First-principles data

With hybrid DFT (HSE06), we obtain for Rb2UCl6 in C2/m a computed band gap of 3.2 eV.

Calculations on CuGaF6 in C2/m with hybrid DFT (HSE06) yield a computed band gap of 3.9 eV.